DFT results

Formula; Space group; Theory; Result
CoHf2O5; No. 63; PBE+U; "lattice parameter a 3.974 angstrom; unit-cell edge length b 10.35 angstrom; unit-cell edge length c 10.52 angstrom"
Mg2PBr; No. 160; LDA; incompressibility 33 GPa